Simulation summary

Formula	Space group	System	Theory	Remark	d(Zr–N) of the most stretched bond at tensile strain ε = 50% [Å]
ZrN	Fm-3m	under a constant hydrostatic tension of 2 GPa, in tension along [111], other stresses relaxed, stress and strain counted from the hydrostatic state	r2SCAN	past the first instability in r2SCAN	2.679